{"formula": "AsSeTi", "sg": "Immm, no. 71", "xc": "HSE06", "computed band gap [eV]": 0.00}
{"formula": "AtK", "sg": "Fm3̄m, no. 225", "xc": "HSE06", "computed band gap [eV]": 3.94}
{"formula": "Tl2PaNpSe4", "sg": "P2/m", "xc": "r2SCAN+rVV10", "computed band gap [eV]": 0.00}
{"formula": "Rb2PaPu2S6", "sg": "C2/m", "xc": "HSE06", "computed band gap [eV]": 2.05}
{"formula": "CoIr₂Zn", "sg": "R3m, no. 160", "xc": "r²SCAN", "computed band gap [eV]": 0.00}
{"formula": "Ir₃La₂RhSb₄", "sg": "P4̄m2, no. 115", "xc": "r²SCAN", "computed band gap [eV]": 0.00}
{"formula": "Cl₆TiTl₃", "sg": "P2₁/c, no. 14", "xc": "HSE06", "computed band gap [eV]": 2.54}
{"formula": "Ba₂PtSb₂", "sg": "C2/m, no. 12", "xc": "HSE06", "computed band gap [eV]": 0.00}
{"formula": "ZnMo2O4", "sg": "Fd-3m", "xc": "HSE06", "computed band gap [eV]": 2.45}
{"formula": "MnS", "sg": "Amm2, no. 38", "xc": "HSE06", "computed band gap [eV]": 2.49}
{"formula": "IrO₆W", "sg": "P2₁/c, no. 14", "xc": "HSE06", "computed band gap [eV]": 0.00}
{"formula": "F₁₁MnSn₂", "sg": "C2, no. 5", "xc": "HSE06", "computed band gap [eV]": 2.91}